In₂ZnLaAg in I4mm, No. 107 was studied in WC, where its heat of formation equals -0.37 eV/atom. Within RS-DDH, Pb₃SrSe₄ in Cmmm, No. 65 is found to have a theoretical smallest direct gap of 1.101 eV. Within PBEsol, SnCu₆W in P4/mmm, No. 123 (keeping the WRh₆Sn lattice) is found to have a DOS near E_F (about ±0.2 eV) of 0.679 states/eV per atom. GaInTe in P3m1, No. 156 (uniaxial strain ∥ [0001]: +1%) was studied in HSE06, where its V/N equals 28.4 Å³/atom. Within HSE06+D3(BJ), BiSbSeTe₂ in P2/m, No. 10 (uniaxial strain ∥ [010]: -0.75%) is found to have a theoretical smallest direct gap of 0.216 eV, a strain energy of 0.342 meV atom⁻¹ and a uniaxial stress (tension positive) of -0.499 GPa. AlGaInP₂As in Cm, No. 8 was studied in PBEsol, where its theoretical band gap E_g equals 0.88 eV. Ge₅S₄Te in I-4m2, No. 119 was studied in PBEsol, where its DOS near E_F (about ±0.2 eV) equals 0.368 states/eV per atom. Within PBEsol, La2YSc in Pmmm (remark: doubtful: it relaxed to a cell whose proportions differ from the given one's by over 8%) is found to have a softest optical mode frequency at q = 0 (negative if unstable) of 58.95 cm^-1, an electron-phonon coupling parameter of 0.550 and an electronic mean free path at T = 300 K of 3.407 nm.